1. the reaction SiCH3* → CH3* + Si* on Mo(110) precovered with 12.5 C per nm², 1.12 nm² cell: harmonic transition-state theory on rev-vdW-DF2 (remark: this method missed its lab check on clean surfaces' barriers; the surface itself rearranges; the layer rearranges into a lower form than its reference; the layer has a lower arrangement that the search missed; the barrier may be too high, as the path starts above the reactants' lowest state; counts from the reactant's rearranged layer; the top may be too high, as its layer is in a higher form than the reactant's; may include a further rebuilding of the surface; the barrier may be too low, as DFT didn't follow the whole path) log10 of the forward rate constant in s⁻¹ (200 °C) -4.5, log10 of the forward rate constant in s⁻¹ (300 °C) -1.5, log10 of the forward rate constant in s⁻¹ (400 °C) 0.6
2. AlHCl(ads) → AlH(ads) + Cl(ads) on Al-terminated Al3Ta(110): harmonic transition-state theory on optB88-vdW//rev-vdW-DF2 (remark: the same calculation in rev-vdW-DF2 missed its lab check on barriers; no saddle was found on the path) log10 of the forward rate constant in s⁻¹ (200 °C) 8.5, log10 of the forward rate constant in s⁻¹ (300 °C) 9.4, log10 of the forward rate constant in s⁻¹ (400 °C) 10.0
3. reaction of adsorbed ZnCl with adsorbed H to form adsorbed Zn and adsorbed HCl on Ir(111): harmonic transition-state theory on rev-vdW-DF2 (remark: this method missed its lab check on barriers; no saddle was found on the path) log10 of the forward rate constant in s⁻¹ (200 °C, per site at unit coverages) -0.8, log10 of the forward rate constant in s⁻¹ (300 °C, per site at unit coverages) 1.8, log10 of the forward rate constant in s⁻¹ (400 °C, per site at unit coverages) 3.7, log10 of the backward rate constant in s⁻¹ (300 °C, per site at unit coverages) 13.1
4. CH2NH* → CHNH* + H* on the Mo/N-terminated β-Mo2N(001) surface: harmonic transition-state theory on RPBE//rev-vdW-DF2 log10 of the forward rate constant in s⁻¹ (200 °C) 9.5, log10 of the forward rate constant in s⁻¹ (300 °C) 10.2, log10 of the forward rate constant in s⁻¹ (400 °C) 10.6, log10 of the backward rate constant in s⁻¹ (300 °C, per site at unit coverages) 9.0, log10 of the reaction probability per collision from the gas (300 °C) 0.0